{"compound": "ligand-exchange intermediate for CuI(g) + AlH(CH₃)₂(g) → CuH(g) + Al(CH₃)₂I(g)", "system": "singlet state, old and new bonds both present", "method": "ωB97X-D3(BJ)", "Al-I distance (bond that the reaction forms) [Å]": 2.77, "Al-I Mayer bond order (bond that the reaction forms)": 0.49}